First-principles data

fluorine replacing one titanium atom 2.8 Å below the C54 TiSi2(131) surface terminated by silicon and titanium, shortest axis a, longest axis c, fluorine relaxes out of the lattice site / rev-vdW-DF2 (remark: a host atom moved far off its site) / vertical position of F above the clean surface's outermost atoms: -1.78 Å / F displacement from the ideal lattice site: 1.12 Å / F–Si nearest-neighbour distance: 1.97 Å / F–Ti nearest-neighbour distance: 2.04 Å / atoms-in-molecules (AIM) charge of fluorine: -0.85 e / maximum host-atom displacement: 1.29 Å
interstitial fluorine just below the Al/Sc-terminated (111) surface of Al3Sc, least tightly bound of 4 adsorbed F per cell (4.6 per nm²), incorporated at its most favorable site up to 2.15 Å into the slab, with the others kept on the surface / rev-vdW-DF2 (remark: metastable, as a structure with another adatom moved lies lower) / vertical position of F above the clean surface's outermost atoms: -0.36 Å / F–Al nearest-neighbour distance: 1.93 Å / F–Sc nearest-neighbour distance: 2.27 Å / distance between F and its nearest F neighbour: 2.36 Å / d(F–F) to the nearest other atom of the adlayer: 2.36 Å / atoms-in-molecules (AIM) charge of fluorine: -1.02 e